Simulation summary

gaseous BH2(OH2), name: aquadihydridoboron
functional: binary-encounter-Bethe (BEB) theory on G0W0 levels//ωB97X-D3(BJ)
remark: not checked against measurements
Maxwell-averaged electron ionisation rate coefficient ⟨σv⟩ at Te = 2 eV: 7.4e-16 m³/s
Maxwell-averaged electron ionisation rate coefficient ⟨σv⟩ at Te = 3 eV: 3.3e-15 m³/s
Maxwell-averaged electron ionisation rate coefficient ⟨σv⟩ at Te = 5 eV: 1.4e-14 m³/s
Maxwell-averaged electron ionisation rate coefficient ⟨σv⟩ at Te = 10 eV: 5.2e-14 m³/s

gaseous SbCl2(OtBu), name: (tert-butoxo)dichloroantimony
functional: binary-encounter-Bethe (BEB) theory on G0W0 levels//ωB97X-D3(BJ)
remark: not checked against measurements
Maxwell-averaged electron ionisation rate coefficient ⟨σv⟩ at Te = 2 eV: 4.6e-16 m³/s
Maxwell-averaged electron ionisation rate coefficient ⟨σv⟩ at Te = 3 eV: 4.3e-15 m³/s
Maxwell-averaged electron ionisation rate coefficient ⟨σv⟩ at Te = 5 eV: 3.1e-14 m³/s
Maxwell-averaged electron ionisation rate coefficient ⟨σv⟩ at Te = 10 eV: 1.7e-13 m³/s

gaseous MnH2, name: manganese dihydride
functional: binary-encounter-Bethe (BEB) theory on G0W0 levels//ωB97X-D3(BJ)
remark: not checked against measurements
Maxwell-averaged electron ionisation rate coefficient ⟨σv⟩ at Te = 2 eV: 2.4e-16 m³/s
Maxwell-averaged electron ionisation rate coefficient ⟨σv⟩ at Te = 3 eV: 1.7e-15 m³/s
Maxwell-averaged electron ionisation rate coefficient ⟨σv⟩ at Te = 5 eV: 9.7e-15 m³/s
Maxwell-averaged electron ionisation rate coefficient ⟨σv⟩ at Te = 10 eV: 4.3e-14 m³/s

gaseous AsMe2(SiMe3), name: dimethyl(trimethylsilyl)arsine
functional: binary-encounter-Bethe (BEB) theory on G0W0 levels//ωB97X-D3(BJ)
remark: not checked against measurements
Maxwell-averaged electron ionisation rate coefficient ⟨σv⟩ at Te = 2 eV: 9.7e-16 m³/s
Maxwell-averaged electron ionisation rate coefficient ⟨σv⟩ at Te = 3 eV: 6.7e-15 m³/s
Maxwell-averaged electron ionisation rate coefficient ⟨σv⟩ at Te = 5 eV: 3.9e-14 m³/s
Maxwell-averaged electron ionisation rate coefficient ⟨σv⟩ at Te = 10 eV: 1.9e-13 m³/s

gaseous Ru(PhEt), name: (ethylbenzene)ruthenium
functional: binary-encounter-Bethe (BEB) theory on G0W0 levels//ωB97X-D3(BJ)
remark: not checked against measurements
Maxwell-averaged electron ionisation rate coefficient ⟨σv⟩ at Te = 2 eV: 3.4e-15 m³/s
Maxwell-averaged electron ionisation rate coefficient ⟨σv⟩ at Te = 3 eV: 1.5e-14 m³/s
Maxwell-averaged electron ionisation rate coefficient ⟨σv⟩ at Te = 5 eV: 6.6e-14 m³/s
Maxwell-averaged electron ionisation rate coefficient ⟨σv⟩ at Te = 10 eV: 2.6e-13 m³/s

gaseous Cu(nacnac)(PH3), name: (N,N'-dimethyl-2,4-pentanediiminato)(phosphine)copper
functional: binary-encounter-Bethe (BEB) theory on G0W0 levels//ωB97X-D3(BJ)
remark: not checked against measurements
Maxwell-averaged electron ionisation rate coefficient ⟨σv⟩ at Te = 2 eV: 2e-15 m³/s
Maxwell-averaged electron ionisation rate coefficient ⟨σv⟩ at Te = 3 eV: 1e-14 m³/s
Maxwell-averaged electron ionisation rate coefficient ⟨σv⟩ at Te = 5 eV: 5.3e-14 m³/s
Maxwell-averaged electron ionisation rate coefficient ⟨σv⟩ at Te = 10 eV: 2.4e-13 m³/s

gaseous SiMe(OEt)3, name: triethoxy(methyl)silane
functional: binary-encounter-Bethe (BEB) theory on G0W0 levels//ωB97X-D3(BJ)
remark: not checked against measurements
Maxwell-averaged electron ionisation rate coefficient ⟨σv⟩ at Te = 2 eV: 4.2e-16 m³/s
Maxwell-averaged electron ionisation rate coefficient ⟨σv⟩ at Te = 3 eV: 4.1e-15 m³/s
Maxwell-averaged electron ionisation rate coefficient ⟨σv⟩ at Te = 5 eV: 3.1e-14 m³/s
Maxwell-averaged electron ionisation rate coefficient ⟨σv⟩ at Te = 10 eV: 1.8e-13 m³/s

gaseous TaCl3(OEt), name: trichloro(ethoxo)tantalum
functional: binary-encounter-Bethe (BEB) theory on G0W0 levels//ωB97X-D3(BJ)
remark: not checked against measurements
Maxwell-averaged electron ionisation rate coefficient ⟨σv⟩ at Te = 2 eV: 6.6e-16 m³/s
Maxwell-averaged electron ionisation rate coefficient ⟨σv⟩ at Te = 3 eV: 4.8e-15 m³/s
Maxwell-averaged electron ionisation rate coefficient ⟨σv⟩ at Te = 5 eV: 3.1e-14 m³/s
Maxwell-averaged electron ionisation rate coefficient ⟨σv⟩ at Te = 10 eV: 1.6e-13 m³/s

gaseous Cu(NMe2)2, name: bis(dimethylamido)copper
functional: binary-encounter-Bethe (BEB) theory on G0W0 levels//ωB97X-D3(BJ)
remark: not checked against measurements
Maxwell-averaged electron ionisation rate coefficient ⟨σv⟩ at Te = 2 eV: 1e-15 m³/s
Maxwell-averaged electron ionisation rate coefficient ⟨σv⟩ at Te = 3 eV: 6e-15 m³/s
Maxwell-averaged electron ionisation rate coefficient ⟨σv⟩ at Te = 5 eV: 3.2e-14 m³/s
Maxwell-averaged electron ionisation rate coefficient ⟨σv⟩ at Te = 10 eV: 1.5e-13 m³/s

gaseous SnCl3(NHtBu), name: (tert-butylamido)trichlorotin
functional: binary-encounter-Bethe (BEB) theory on G0W0 levels//ωB97X-D3(BJ)
remark: not checked against measurements
Maxwell-averaged electron ionisation rate coefficient ⟨σv⟩ at Te = 2 eV: 4.6e-16 m³/s
Maxwell-averaged electron ionisation rate coefficient ⟨σv⟩ at Te = 3 eV: 4.5e-15 m³/s
Maxwell-averaged electron ionisation rate coefficient ⟨σv⟩ at Te = 5 eV: 3.3e-14 m³/s
Maxwell-averaged electron ionisation rate coefficient ⟨σv⟩ at Te = 10 eV: 1.8e-13 m³/s

gaseous Si(OSiH3), name: (siloxo)silicon
functional: binary-encounter-Bethe (BEB) theory on G0W0 levels//ωB97X-D3(BJ)
remark: not checked against measurements
Maxwell-averaged electron ionisation rate coefficient ⟨σv⟩ at Te = 2 eV: 8.3e-16 m³/s
Maxwell-averaged electron ionisation rate coefficient ⟨σv⟩ at Te = 3 eV: 4.1e-15 m³/s
Maxwell-averaged electron ionisation rate coefficient ⟨σv⟩ at Te = 5 eV: 1.9e-14 m³/s
Maxwell-averaged electron ionisation rate coefficient ⟨σv⟩ at Te = 10 eV: 8e-14 m³/s

gaseous Mg(iPr)2, name: diisopropylmagnesium
functional: binary-encounter-Bethe (BEB) theory on G0W0 levels//ωB97X-D3(BJ)
remark: not checked against measurements
Maxwell-averaged electron ionisation rate coefficient ⟨σv⟩ at Te = 2 eV: 9.9e-16 m³/s
Maxwell-averaged electron ionisation rate coefficient ⟨σv⟩ at Te = 3 eV: 6.5e-15 m³/s
Maxwell-averaged electron ionisation rate coefficient ⟨σv⟩ at Te = 5 eV: 3.6e-14 m³/s
Maxwell-averaged electron ionisation rate coefficient ⟨σv⟩ at Te = 10 eV: 1.7e-13 m³/s

gaseous TaO(OMe)2, name: dimethoxooxotantalum
functional: binary-encounter-Bethe (BEB) theory on G0W0 levels//ωB97X-D3(BJ)
remark: not checked against measurements
Maxwell-averaged electron ionisation rate coefficient ⟨σv⟩ at Te = 2 eV: 5.2e-16 m³/s
Maxwell-averaged electron ionisation rate coefficient ⟨σv⟩ at Te = 3 eV: 3.6e-15 m³/s
Maxwell-averaged electron ionisation rate coefficient ⟨σv⟩ at Te = 5 eV: 2.2e-14 m³/s
Maxwell-averaged electron ionisation rate coefficient ⟨σv⟩ at Te = 10 eV: 1.1e-13 m³/s

gaseous ZnMe2(NH3), name: amminedimethylzinc
functional: binary-encounter-Bethe (BEB) theory on G0W0 levels//ωB97X-D3(BJ)
remark: not checked against measurements
Maxwell-averaged electron ionisation rate coefficient ⟨σv⟩ at Te = 2 eV: 4.4e-16 m³/s
Maxwell-averaged electron ionisation rate coefficient ⟨σv⟩ at Te = 3 eV: 3.1e-15 m³/s
Maxwell-averaged electron ionisation rate coefficient ⟨σv⟩ at Te = 5 eV: 1.9e-14 m³/s
Maxwell-averaged electron ionisation rate coefficient ⟨σv⟩ at Te = 10 eV: 9.4e-14 m³/s

gaseous Nb(OH)2, name: dihydroxoniobium
functional: binary-encounter-Bethe (BEB) theory on G0W0 levels//ωB97X-D3(BJ)
remark: not checked against measurements
Maxwell-averaged electron ionisation rate coefficient ⟨σv⟩ at Te = 2 eV: 1.1e-15 m³/s
Maxwell-averaged electron ionisation rate coefficient ⟨σv⟩ at Te = 3 eV: 5.4e-15 m³/s
Maxwell-averaged electron ionisation rate coefficient ⟨σv⟩ at Te = 5 eV: 2.4e-14 m³/s
Maxwell-averaged electron ionisation rate coefficient ⟨σv⟩ at Te = 10 eV: 9.1e-14 m³/s

gaseous Mo(PhEt)(CO), name: carbonyl(ethylbenzene)molybdenum
functional: binary-encounter-Bethe (BEB) theory on G0W0 levels//ωB97X-D3(BJ)
remark: not checked against measurements
Maxwell-averaged electron ionisation rate coefficient ⟨σv⟩ at Te = 2 eV: 3.2e-15 m³/s
Maxwell-averaged electron ionisation rate coefficient ⟨σv⟩ at Te = 3 eV: 1.5e-14 m³/s
Maxwell-averaged electron ionisation rate coefficient ⟨σv⟩ at Te = 5 eV: 6.5e-14 m³/s
Maxwell-averaged electron ionisation rate coefficient ⟨σv⟩ at Te = 10 eV: 2.6e-13 m³/s